DFT results

The point defect Cu(Si) in 3C-silicon carbide (neutral, 3 unpaired electrons, 1e20 defects/cm³) was studied in HSE06 (partly with r²SCAN force constants) + T-matrix and Boltzmann transport (remark: the same calculation in r2SCAN missed its lab check; leaves out scattering by the defect's spin or reorientation; from a small supercell, whose images affect the defect strongly), where its mode-averaged phonon scattering rate at 2 THz due solely to defect-induced mass disorder equals 0.12 ns⁻¹, its mode-averaged phonon scattering rate at 3 THz due solely to defect-induced mass disorder equals 0.72 ns⁻¹, its mode-averaged phonon scattering rate at 4 THz due solely to defect-induced mass disorder equals 3.1 ns⁻¹, its mode-averaged phonon scattering rate at 6 THz due solely to defect-induced mass disorder equals 47 ns⁻¹, its mode-averaged phonon scattering rate at 8 THz due solely to defect-induced mass disorder equals 120 ns⁻¹ and its mode-averaged phonon scattering rate at 12 THz due solely to defect-induced mass disorder equals 46 ns⁻¹. Within a collision-limit estimate on ωB97M-V//PBE0-D3(BJ), the gas-phase reaction Ru(acnac)2 → Ru(acnac) + acnac (acnac: 4-methylamino-3-penten-2-onato) (remark: not checked against measurements) is found to have a log10(k∞,max/s⁻¹) at 200 °C of -25.8, a log10(k∞,max/s⁻¹) at 300 °C of -17.5 and a log10(k∞,max/s⁻¹) at 400 °C of -11.7.